Calculated properties

Al2ScZn [#216], in the unit cell of Mg2ScZn | DFT (r2SCAN) | calculated band gap: 0.0 eV